| Crystal | Space group | System | Theory | Result |
|---|---|---|---|---|
| triclinic AlMg2Zn | No. 1 | - | r2SCAN meta-GGA | mean density of states in a window of roughly ±0.4 eV centred on E_F 0.311 states/eV per atom; configurational energy (Amm2 ordering taken as zero) -2.069 meV/atom |
| orthorhombic In3O2Sr7 | No. 65 | +1% uniaxial strain along [100] | GGA-PBEsol | mean density of states in a window of roughly ±0.4 eV centred on E_F 0.486 states/eV per atom; total energy per atom referenced to zero strain 0.384 meV/atom; tension-positive uniaxial stress 0.483 GPa |
| orthorhombic ordered Cs1.5Rb0.5IrClBr5 | No. 25 | - | GGA-PBEsol | mean density of states in a window of roughly ±0.4 eV centred on E_F 0.677 states/eV per atom; spin polarization near the Fermi level -27.51 %; maximum site-projected spin moment 0.562 μ_B |
| orthorhombic BiPd5 | No. 67 | +1.5% uniaxial strain along [100] | r²SCAN-L | mean density of states in a window of roughly ±0.4 eV centred on E_F 0.753 states/eV per atom |